Simulation summary

With r2SCAN ΔSCF, we obtain for an In atom (neighbours O at 2.02, 2.07, 2.09 and 2.13 Å; nearest metal In at 3.20 Å; 3.0 Å from the defect) at interstitial H (charge +1; as a hydroxyl; nearest metals Zn at 2.4 Å, In at 2.7 Å, In at 2.8 Å, In at 3.0 Å and In at 3.5 Å) in amorphous In-Zn oxide (In:Zn = 5:1) (remark: not checked against measurements; a learned potential made the glass; without the cell's charged background, about 0.2 eV higher per unit of positive charge) an EB(In 3d) − ⟨EB(In 3d, defect-free film)⟩ of 0.39 eV.
Calculations on an In atom (neighbours O at 2.10, 2.10 and 2.12 Å; H at 1.87 and 1.89 Å; nearest metal In at 3.15 Å; 1.7 Å from the defect) at an O vacancy holding two H (charge 0; as two H on metals; the missing O was bonded to 4 In; nearest metals In at 1.7 Å, In at 2.4 Å, In at 2.4 Å, In at 2.8 Å and Zn at 3.7 Å) in a-InZnO (In:Zn = 2:1) with r2SCAN ΔSCF (remark: not checked against measurements; a learned potential made the glass; includes a lasting rearrangement of the glass) yield an EB(In 3d) − ⟨EB(In 3d, defect-free film)⟩ of 0.22 eV.
Calculations on an In atom (with a share of the trapped electrons; neighbours O at 2.23, 2.23, 2.25 and 2.41 Å; nearest metal In at 2.98 Å; 1.84 Å from the defect) at an O vacancy holding one H (charge -1; as H on metal; the missing O was bonded to 3 In; nearest metals In at 1.7 Å, In at 1.8 Å, In at 2.2 Å, Zn at 3.1 Å and In at 3.2 Å) in amorphous InGaZnO4 with r2SCAN ΔSCF (remark: not checked against measurements; a learned potential made the glass; it may ionize in a larger cell; metals trap two of the electrons, and in HSE06 such forms are almost never as stable as charge +1; without the cell's charged background, about 0.2 eV higher per unit of positive charge) yield an EB(In 3d) − ⟨EB(In 3d, defect-free film)⟩ of -0.55 eV.
With r2SCAN ΔSCF, we obtain for an In atom (with a share of the trapped electrons; neighbours O at 2.15, 2.20, 2.26, 2.37 and 2.51 Å; nearest metal Ga at 2.81 Å; 1.71 Å from the defect) at an O vacancy with one H 2.6 Å away (charge -1; as H on metal; the missing O was bonded to 3 In and 1 Zn; the metals nearest to the vacant site are Ga at 1.7 Å, In at 1.7 Å, In at 2.5 Å, In at 2.9 Å and Zn at 3.2 Å) in amorphous indium gallium zinc oxide with an atomic ratio of In:Ga:Zn = 4:1:1 (remark: not checked against measurements; a learned potential made the glass; metals trap two of the electrons, and in HSE06 such forms are almost never as stable as charge +1; without the cell's charged background, about 0.2 eV higher per unit of positive charge) an EB(In 3d) − ⟨EB(In 3d, defect-free film)⟩ of -0.31 eV.
With HSE06 ΔSCF on r2SCAN geometries, we obtain for an In atom (with a share of the trapped electrons; neighbours O at 2.08, 2.09 and 2.24 Å; nearest metal In at 2.92 Å; 1.36 Å from the defect) at an O vacancy (charge 0; the missing O was bonded to 4 In; nearest metals In at 1.4 Å, In at 2.1 Å, In at 2.2 Å, In at 2.5 Å and In at 3.8 Å) in amorphous indium gallium zinc oxide with an atomic ratio of In:Ga:Zn = 10:1:1 (remark: not checked against measurements; a learned potential made the glass; it may ionize in a larger cell) an EB(In 3d) − ⟨EB(In 3d, defect-free film)⟩ of -0.35 eV.
With r2SCAN ΔSCF, we obtain for an In atom (neighbours O at 2.08, 2.13, 2.14 and 2.16 Å; H at 1.85 Å; nearest metal In at 3.26 Å; 1.85 Å from the defect) at an O vacancy holding one H (charge +1; as H on metal; the missing O was bonded to 4 In; nearest metals In at 1.9 Å, In at 2.3 Å, In at 2.6 Å, In at 2.8 Å and In at 3.3 Å) in a-InGaO (In:Ga = 3:1) (remark: not checked against measurements; a learned potential made the glass; without the cell's charged background, about 0.2 eV higher per unit of positive charge) an EB(In 3d) − ⟨EB(In 3d, defect-free film)⟩ of 0.35 eV.
With LAK ΔSCF on r2SCAN geometries, we obtain for an In atom (neighbours O at 2.09, 2.13, 2.15, 2.28, 2.31 and 2.35 Å; nearest metal In at 3.16 Å; 2.55 Å from the defect) at interstitial H (charge +1; as a hydroxyl; nearest metals In at 2.6 Å, In at 2.6 Å, In at 2.6 Å, In at 2.7 Å and In at 2.8 Å) in non-crystalline In2O3 (remark: not checked against measurements; a learned potential made the glass; without the cell's charged background, about 0.2 eV higher per unit of positive charge) an EB(In 3d) − ⟨EB(In 3d, defect-free film)⟩ of 0.65 eV.
With HSE06 ΔSCF on r2SCAN geometries, we obtain for an In atom (neighbours O at 2.04, 2.13, 2.22, 2.43 and 2.60 Å; H at 1.79 Å; nearest metal Ga at 3.14 Å; 1.79 Å from the defect) at interstitial H (charge -1; as H on metal; nearest metals In at 1.8 Å, Ga at 1.9 Å, Ga at 2.3 Å, In at 2.6 Å and Ga at 3.7 Å) in amorphous indium gallium zinc oxide with an atomic ratio of In:Ga:Zn = 3:2:1 (remark: not checked against measurements; a learned potential made the glass; usually not the lowest form at this charge; includes a lasting rearrangement of the glass; without the cell's charged background, about 0.2 eV higher per unit of positive charge) an EB(In 3d) − ⟨EB(In 3d, defect-free film)⟩ of 0.28 eV.
With r2SCAN ΔSCF, we obtain for an In atom (neighbours O at 2.08, 2.12, 2.15 and 2.30 Å; H at 1.82 Å; nearest metal Ga at 3.18 Å; 1.82 Å from the defect) at an O vacancy holding two H (charge 0; as two H on metals; the missing O was bonded to 2 In and 2 Ga; nearest metals Ga at 2.2 Å, In at 2.3 Å, In at 2.4 Å, Ga at 2.5 Å and In at 3.4 Å) in amorphous indium gallium zinc oxide with an atomic ratio of In:Ga:Zn = 2:3:1 (remark: not checked against measurements; a learned potential made the glass) an EB(In 3d) − ⟨EB(In 3d, defect-free film)⟩ of -0.14 eV.
Calculations on a defect pair of a cadmium atom occupying an indium lattice site and a nitrogen atom occupying a phosphorus lattice site in zincblende indium(III) phosphide [F-43m, No. 216] (charge -1, atom: In with 1 N at 2.21 Å and 3 P at 2.59 to 2.60 Å, 2.2 Å from the defect) with r2SCAN ΔSCF (remark: such values missed their lab check, which had only other elements; one k-point can split like atoms by about 0.3 eV) yield a binding-energy shift of the In 3d photoemission peak from its position in the defect-free material of -0.19 eV, an initial-state contribution to the In 3d core-level shift relative to the perfect crystal of -0.28 eV and a final-state relaxation contribution to the In 3d BE shift from the perfect-lattice value of 0.09 eV.